r²SCAN gives an O atom (bonded to 1 In, 1 Ga and 2 Zn; 3.07 Å from the defect) at interstitial H (charge -1; as H on metal; nearest metals In at 1.9 Å, Ga at 2.0 Å, Zn at 2.6 Å, Ga at 3.1 Å and Zn at 3.4 Å) in amorphous InGaZnO₄ (a-InGaZnO₄) (remark: such values missed their lab check; a learned potential made the glass; usually not the lowest form at this charge) an oxygen-17 quadrupolar coupling C_Q of 2.71 MHz and an electric field gradient asymmetry parameter of 0.67.